Computed values

At the DFT-r2SCAN level, an In atom (bonded to 5 O; to 6 O without the defect; 2.78 Å from the defect) at an O vacancy (charge 0; the missing O was bonded to 3 In and 1 Zn; nearest metals In at 1.5 Å, In at 2.0 Å, Zn at 2.8 Å, In at 2.8 Å and In at 3.3 Å) in InGaZnO4 in a low-density amorphous state at 5.24 g/cm³ (remark: such values missed their lab check, which had only other elements; a learned potential made the glass) shows a ¹¹⁵In C_Q of 279 MHz and a quadrupole asymmetry parameter η of 0.40.